Calculated properties

formula  symmetry  system  method  remark  result
NiAl (nickel monoaluminide)  Pm3̄m  hop of a host Ni atom into an adjacent Ni vacancy, jump distance 2.86 Å, fractional displacement (1, 0, 0)  RPBE + a wind-force scattering model  the same calculation in r2SCAN missed its lab check; its sign is often wrong in transition metals  electromigration wind-force coefficient K, Z*_wind × ρ, with j parallel to the jump vector (negative = force in the direction of electron flow) -150 μΩ-cm
β-Si₃N₄(0001) with 6.0 × 10¹⁴ OH/cm² and 6.0 × 10¹⁴ NH/cm²  -  etch step (*N)SiF3 + H2O(g) → *NH + SiF3(OH)(g) (H2O breaking the last Si-N back bond; once the site has reacted with 2 HF), 1.50 nm² surface cell  r2SCAN+rVV10  not checked against measurements; the surface is metastable, as it has a lower form  adsorption energy E_ads before reaction (negative = exothermic) -0.63 eV; reaction energy ΔE_r (free reactants → free products) -0.37 eV; reaction energy ΔE_r (free reactants to adsorbed products, desorption excluded) -1.15 eV; E_des of the gaseous product 0.78 eV
Ca5Au4  P21/c  r2SCAN structure, axes c < a < b  HSE06 + Boltzmann transport with a constant mean free path  not checked against measurements  transverse orbital magnetoresistance Δρ/ρ at Bλ = 100 T nm (averaged over three axes) 5.1 %; transverse orbital magnetoresistance Δρ/ρ at Bλ = 1000 T nm (averaged over three axes) 96 %; orbital contribution to the longitudinal magnetoresistance at Bλ = 100 T nm, averaged over x, y and z 3.1 %; orbital contribution to the longitudinal magnetoresistance at Bλ = 1000 T nm, averaged over x, y and z 40 %
bare W(110) facet  -  reaction SiMe3* → SiMe2* + Me* (further dissociation; following SiMe3(NMe2) → SiMe3* + NMe2*; the grafted Si is bonded to three W of the surface), 1.13 nm² surface cell  RPBE//r2SCAN+rVV10  not checked against measurements  energy of the products relative to the reactants 0.12 eV; reaction energy to the product at the most stable site found -0.23 eV
bare (0001)-oriented ruthenium surface  -  C atom (in C10H24N3W; bonded to 3 H and C; one of 6 alike) of reacted W(NtBu)2(NMe2)2 (split into C10H24N3W (on Ru) and C2H6N (on Ru)), coverage = 0.63/nm2  r2SCAN on r2SCAN+rVV10 geometries  other products may be lower  Bader atomic charge q(C) in the electronic ground state 0.03 e; range of initial-state C 1s core-level shifts among like atoms (max − min) 0.41 eV
pair of neutral S and Pt atoms in vacuum  -  collision: head-on, energy: CM frame, electronic state: lowest found  scalar-relativistic Hartree-Fock  not checked against measurements  internuclear separation at closest approach for E = 300 eV 0.831 angstrom; internuclear separation at closest approach for E = 1000 eV 0.594 angstrom; internuclear separation at closest approach for E = 3000 eV 0.4182 angstrom
amorphous In-Ga-Zn oxide (In:Ga:Zn = 2:1:3)  -  In atom (neighbours O at 2.10, 2.13, 2.19, 2.20, 2.27 and 2.37 Å; nearest metal In at 3.06 Å; 5.25 Å from the defect) at an O vacancy (charge +1; the missing O was bonded to 2 In and 1 Zn; nearest metals In at 2.1 Å, In at 2.3 Å, Zn at 2.3 Å, In at 3.0 Å and In at 3.2 Å)  LAK on r2SCAN geometries  a learned potential made the glass; this form is never the stable one in HSE06  N_s↑ − N_s↓ in the atom's PAW sphere 0.003 electrons; p-orbital spin population in the atom's PAW sphere 0.002 electrons; spin-up minus spin-down d occupation in the atom's PAW sphere 0.001 electrons
gas-phase reaction ZrF3 → ZrF2 + F  -  -  r2SCAN-D4//PBE0-D3(BJ)  not checked against measurements; a ground state's spin is unsure  ΔH_298K of reaction 670.2 kJ mol⁻¹
the aqueous cleavage of the Ta-O bond of TaO(OH)2-OTaO(OH)2 (a cluster model of Ta2O5) by water (helped by NH3)  -  3 further explicit waters, etchant at 1 mol/L, hydrolysis  ωB97M-V/SMD//B3LYP-D4  this method missed its lab check; rough, as its top isn't a saddle; the metal has fewer neighbors than in many solids, so may react far more easily than its film; the metal may hold too few waters; ωB97M-V's barriers on metals are below measured ones; forms with a further bridge, which can be much lower, were left out  Gibbs free energy barrier at 25 °C (largest rise from the reactants or any preceding minimum) 64.5 kJ mol⁻¹; lg(k/s⁻¹) per bond from Eyring theory at 25 °C and c(etchant) = 1 mol/L 1.5
Mo on S's site in free-standing monolayer MoS2 (2H) under 2% biaxial tension  -  -  HSE  not checked against measurements  defect formation energy (DFE) at q = 0 vs. Mo(bcc) and S(α) 5.10 eV; E_form of the neutral defect, Mo-rich 3.66 eV; E_form of the neutral defect, S-rich 7.99 eV
Ir  Fm-3m  Ti-O pair (Ti on Ir's site and O off-centre on a vacant Ir site), 108-site supercell, 4.56 Å apart, on lattice sites 3.85 Å apart, sharing no host neighbours, O beside 3 Ir  PBEsol on rescaled r2SCAN geometries  the same calculation in r2SCAN missed its lab check on indium's pairs in Cu and Ag; may include binding to the vacancy beside O; the interaction reaches far, so further shells and periodic images may matter  binding energy of the complex (positive if association is favoured) -0.158 eV
amorphous mixed oxide of indium, gallium and zinc in the atomic proportions 2:1:1  -  In atom (neighbours O at 2.04, 2.13, 2.22, 2.25 and 2.34 Å; nearest metal Zn at 3.11 Å; 4.52 Å from the defect) at an O vacancy (charge +1; the missing O was bonded to 2 In and 2 Zn; nearest metals Zn at 1.8 Å, Zn at 1.9 Å, In at 2.0 Å, In at 2.4 Å and Ga at 3.7 Å)  LAK on r2SCAN geometries  not checked against measurements; a learned potential made the glass; it may ionize in a larger cell; the isotropic part lacks core polarization; this form is never the stable one in HSE06  a_iso(¹¹⁵In) 281 MHz; principal hyperfine parameter A_ii of ¹¹⁵In (smallest in magnitude) 275 MHz; ¹¹⁵In hyperfine coupling tensor principal component (intermediate in magnitude) 276 MHz; principal hyperfine parameter A_ii of ¹¹⁵In (largest in magnitude) 292 MHz